DFT results

crystal; space group; functional; result
MgNi2Al3; No. 123; DFT-r2SCAN; "3d-projected electron count per Ni site in the occupied bands 9.0; mean energy of the filled nickel 3d states measured from the Fermi level -2.42 eV; 3p-projected electron count per Al site in the occupied bands 2.6; mean energy of the filled aluminum 3p states measured from the Fermi level -4.04 eV"
TaMnFe2C; No. 123; DFT-r2SCAN; "5d-projected electron count per Ta site in the occupied bands 3.9; mean energy of the filled tantalum 5d states measured from the Fermi level -2.92 eV; 3d-projected electron count per Mn site in the occupied bands 5.8; mean energy of the filled manganese 3d states measured from the Fermi level -2.30 eV; 3d-projected electron count per Fe site in the occupied bands 6.7; mean energy of the filled iron 3d states measured from the Fermi level -2.81 eV"
MgPdRh2O6; No. 65; DFT-r2SCAN; "4d-projected electron count per Pd site in the occupied bands 8.4; mean energy of the filled palladium 4d states measured from the Fermi level -2.84 eV; 4d-projected electron count per Rh site in the occupied bands 7.0; mean energy of the filled rhodium 4d states measured from the Fermi level -3.03 eV; 2p-projected electron count per O site in the occupied bands 4.9; mean energy of the filled oxygen 2p states measured from the Fermi level -4.12 eV"
C4H6N2O3; P212121; r²SCAN+rVV10; "2p-projected electron count per C site in the occupied bands 2.6; occupied C 2p band centre relative to the VBM -4.98 eV; 1s-projected electron count per H site in the occupied bands 0.7; occupied H 1s band centre relative to the VBM -5.77 eV; 2p-projected electron count per O site in the occupied bands 4.6; occupied O 2p band centre relative to the VBM -3.72 eV"